formula	case	theory	remark	result
a 4-atom Ti cluster on Ag(111)	unreacted with the surface	r2SCAN+rVV10	this method missed its lab check	flat-lying to heaped or upright conversion energy 0.36 eV
V_As near the In$_{0.5}$Ga$_{0.5}$As/InP(001) interface, with the In$_{0.5}$Ga$_{0.5}$As pseudomorphic	9.6 Å into the In0.5Ga0.5As from interface 2, at a site bonded to 2 Ga + 2 In, Fermi level at the VBM of In0.5Ga0.5As, against grey As	hybrid DFT (HSE06)	one site in one model; not checked against measurements	formation energy, charge state +3 2.63 eV; formation energy, charge state +2 2.65 eV; formation energy, charge state +1 2.10 eV; formation energy, charge state 0 2.88 eV; formation energy, charge state -2 4.72 eV
α-Al$_2$O$_3$(0001) hydroxylated to 15.3 bridging OH/nm²	reaction O-H* + (O)2SiH(NMe2)* → (O)3SiH* + HNMe2 (later ligand exchange; following O-H* + SiH(NMe2)3 → O-SiH(NMe2)2* + HNMe2 and then O-H* + O-SiH(NMe2)2* → (O)2SiH(NMe2)* + HNMe2; the grafted Si is bonded to two O of the surface), simulation cell of area 1.37 nm²	RPBE//r2SCAN+rVV10	r2SCAN+rVV10 missed its lab check on barriers; a higher saddle may lie on the way	barrier height ΔE‡ 0.76 eV
AlH2(Me-amd) adsorbed on Al-terminated NiAl(100)	Me-amd: N,N'-dimethylacetamidinate	optB88-vdW//rev-vdW-DF2	the same calculation in rev-vdW-DF2 missed its lab check	binding energy to the surface (negative if bound) -3.77 eV; formation energy w.r.t. Al(s) + CH$_4$(g) + NH$_3$(g) + H$_2$(g) 0.06 eV